| Formula | Symmetry | System | Theory | Atomic volume [A^3/atom] |
|---|---|---|---|---|
| CoO6PbRu | No. 149 | -1.5% uniaxial strain parallel to [0001] | DFT-PBEsol | 11.9 |
| IKO2 | No. 15 | - | DFT-r2SCAN | 21.4 |